Calculated properties

r2SCAN ΔSCF on r2SCAN+rVV10 geometries run on α-cristobalite SiO2(101) with 4.9 single silanols per nm², O atom (in C3H9O4Si; bonded to 2 O) of the adsorbed product of the step O-SiMe2(OMe)* + O3 → O-SiMe(OMe)(OOOMe)* (earlier: SiMe2(OMe)2 binds at O-H and loses OMe as MeOH), coverage 0.61 per nm² (remark: not checked against measurements; the product may have lower forms) finished: initial-state part of the O 1s shift (relative to O bonded to 2 O in gaseous O3) = -4.21 eV
r2SCAN ΔSCF on r2SCAN+rVV10 geometries run on OH-terminated m-ZrO2(-111) (4.5 bridging OH nm⁻²), O atom (in CH3O3S; bonded to S; accepting an H bond from O) of reacted MeSO3H (split into CH3O3S (on Zr) and H (on O)), coverage = 0.75/nm2 (remark: not checked against measurements; other products may be lower) finished: initial-state part of the O 1s shift (relative to O bonded to S in gaseous MeSO3H) = 0.09 eV